Computed values

O vacancy in the vicinity of the a-In3GaZn2O8/a-HfO2 interface, within non-crystalline HfO2, 5.1 Å from interface no. 1 by hybrid DFT (HSE06) (remark: one site in one model; shallow levels aren't counted; the defect moves or rebonds away from this site; a lower structure may be missing) => charge state stable throughout the band gap of amorphous In3GaZn2O8 2 e
O vacancy in the vicinity of the a-In3GaZn2O8/a-Al2O3 interface, within non-crystalline In3GaZn2O8, 0.4 Å from interface no. 1 by DFT (r2SCAN) (remark: one site in one model; shallow levels aren't counted; a lower structure may be missing) => charge state stable throughout the band gap of amorphous In3GaZn2O8 2 e